Simulation summary

With r2SCAN, we obtain for ScHfFe6 (P-6m2) a shear modulus of 79 GPa and a modulus of elasticity in tension of 201 GPa.
Calculations on Fe2Ge2Mn (#51) with r2SCAN yield a shear modulus of 71 GPa and a modulus of elasticity in tension of 175 GPa.
Calculations on NbOSc3 (#221) with r2SCAN yield a shear modulus of 50 GPa and a modulus of elasticity in tension of 130 GPa.
With r2SCAN+rVV10, we obtain for KAuTe (Pmma) a shear modulus of 10.6 GPa and a modulus of elasticity in tension of 27.1 GPa.